Computed values

* monoclinic SnGeSiN4 [Pm, no. 6], biaxially strained by -3.6% in the (100) plane: PBEsol longest Si bond length in the first coordination shell 1.777 Å, ε_⊥ (normal to the (100) plane) 3.092 %
* Hf2S3Se, sheet: PBE formation energy -1.53 eV per atom
* tetragonal Ba2SnTiO6 [P4/mmm, no. 123], initial symmetry Pmm2: LDA calculated E_g^dir 2.608 eV
* rhombohedral ordered Ga0.5Al1.5O3 [R32, no. 155], R32 chemical order, 38% hetero-pairs: PBE relative energy E_rel (reference: R3 ordering) 1.868 meV atom⁻¹